Simulation summary

At the PET-OMAD-S (machine-learned potential) level, CsLi$_{2}$TeBr (I4mm, no. 107) (remark: without LO-TO splitting) shows a top zone-centre optical mode of 365 cm⁻¹. At the DFT-PBEsol level, HgAl$_{4}$Sb$_{4}$S (R3m, no. 160) shows a lowest zone-center optical phonon frequency (negative if imaginary) of 22.82 cm⁻¹. At the MVS level, Ag$_{2}$InBS$_{4}$ (I$\bar{4}$, no. 82) shows a calculated E$_{g}$ of 1.95 eV. At the DFT-PBEsol level, Mg6In2O (P4/mmm) (remark: without LO-TO splitting) shows a top zone-centre optical mode of 347 cm⁻¹. At the DFT-r2SCAN level, SrLi$_{2}$SiSSe$_{3}$ (Cm, no. 8) shows an E$_{form}$ of -1.44 eV per atom. According to DFT-r2SCAN, Ag3Ga2 (P-3m1) has a lowest zone-center optical phonon frequency (negative if imaginary) of 61.81 cm⁻¹. At the r2SCAN+rVV10 level, Pb$_{2}$ZnO$_{2}$Br$_{2}$ (C2/m, no. 12) (keeping the Pb$_{2}$ZnO$_{2}$I$_{2}$ lattice) (remark: without LO-TO splitting) shows a top zone-centre optical mode of 517 cm⁻¹. According to DFT-PBEsol, MgCd$_{5}$S$_{6}$ (magnesium cadmium sulfide) (P3m1, no. 156) has a lowest zone-center optical phonon frequency (negative if imaginary) of 26.46 cm⁻¹, an average κ$_{L}$ at 300 K of 9.527 W/m·K, a 300 K lattice thermal conductivity (LTC) transverse to the c axis of 10.78 W/m·K and an isotopically pure lattice thermal conductivity κ$_{pure}$ at 300 K, averaged over x, y and z of 9.915 W/m·K.